Calculated properties

1. Fe$_2$V$_4$Zr$_3$ (P$\bar{1}$): r²SCAN enthalpy of formation -0.07 eV atom⁻¹
2. Ca2LaZn (Cmcm): r2SCAN+rVV10 enthalpy of formation -0.09 eV atom⁻¹
3. BeCdGe2As4 (I-4): r2SCAN+rVV10 enthalpy of formation -0.15 eV atom⁻¹
4. ZnSb2F8 (P21/c): optB86b-vdW enthalpy of formation -2.37 eV atom⁻¹